DFT results

Within detailed balance with unit sticking on rev-vdW-DF2, C2H6 adsorbed on Mo(111) (remark: this method missed its lab check on binding energies) is found to have a log10(k_des/s⁻¹) at 200 °C of 11.6, a log10(k_des/s⁻¹) at 300 °C of 12.0 and a log10(k_des/s⁻¹) at 400 °C of 12.3.